Computed values

| Compound | Symmetry | System | Method | Ionization potential [eV] |
|---|---|---|---|---|
| AgNa2Cl3(110) slab | I4/mmm, No. 139 | 11.1 Å film | DFT (r2SCAN) | 5.55 |